Calculated properties

[B3LYP-D4/C-PCM] intermediate in the aqueous oxidation of the Si-Ge bond of SiH2(OH)-GeH3 (a cluster model of SiGe) by H2O2 with HCl, 3 further explicit waters, etchant at 1 mol/L, its parts already together, multistep oxidation; at this point: adduct: Si-Ge distance (bond to the leaving group) = 2.390 Å